Crystal	Symmetry	Theory	Result
La3Au3As4	No. 12	DFT-r2SCAN	total magnetic moment per atom 0.00 μB/atom
K2NiF4-type K2CoF4	No. 139	r²SCAN+rVV10	E_form -2.75 eV atom⁻¹